DFT results

With r2SCAN+rVV10 with HSE06 band edges, we obtain for SrZrO<sub>3</sub>(010) (Pnma) on top of KMgF<sub>3</sub>(100) (Pm-3m) a valence band offset (SrZrO<sub>3</sub> relative to KMgF<sub>3</sub>) of 3.57 eV and a conduction band offset (SrZrO<sub>3</sub> relative to KMgF<sub>3</sub>) of -0.922 eV.
With r2SCAN+rVV10 with HSE06 band edges, we obtain for CaPdF<sub>6</sub>(10-11) (R-3) on top of Lu<sub>2</sub>Si<sub>2</sub>O<sub>7</sub>(110) (C2/m) a valence band offset (CaPdF<sub>6</sub> relative to Lu<sub>2</sub>Si<sub>2</sub>O<sub>7</sub>) of -1.98 eV and a conduction band offset (CaPdF<sub>6</sub> relative to Lu<sub>2</sub>Si<sub>2</sub>O<sub>7</sub>) of -4.27 eV.